Simulation summary

crystal	system	theory	remark	outward kinetic energy left to the SiO2(OH) once it has escaped (estimated after a recoil of 20.29 eV) [eV]	outward kinetic energy left to the SiO2(OH) once it has escaped (estimated after a recoil of 21.41 eV) [eV]
amorphous SiO₂ (1.4 free OH nm⁻²)	recoil ejection of Si(OH) from the surface, Si(OH) with 3 Si-O bonds to the surface given a translational kick straight out along the normal, its Si starting 1.05 Å under the highest atom, in a 1.45 nm² cell at 0 K	r2SCAN molecular dynamics	not checked against measurements; a learned potential made the glass	0.66	1.20